Calculated properties

According to anisotropic Eliashberg theory in PBEsol, KPb2 in P6_3/mmc, hexagonal has a superconducting transition temperature from anisotropic Eliashberg theory of 1.2 K.

At the r2SCAN level, Pa3Ir3Sb4 in I-43d, cubic shows a mean atomic volume of 22.4 Å³/atom.

According to r2SCAN, SrBiAs in P2_1/m, monoclinic has a net spin moment of 0.00 μB/atom.

At the r2SCAN level, Na2PdF6 in P321, trigonal shows a mean atomic volume of 14.0 Å³/atom.